amorphous InGaZnO4, O atom (bonded to 1 Ga and 3 Zn; 2.26 Å from the defect) at an O vacancy (charge +2; the missing O was bonded to 1 In, 1 Ga and 2 Zn; nearest metals Ga at 2.0 Å, Zn at 2.1 Å, Zn at 2.2 Å, In at 2.4 Å and Ga at 3.5 Å) | r²SCAN (remark: such values missed their lab check; a learned potential made the glass) | quadrupole coupling C_Q of ¹⁷O: -3.18 MHz | field-gradient asymmetry η: 0.86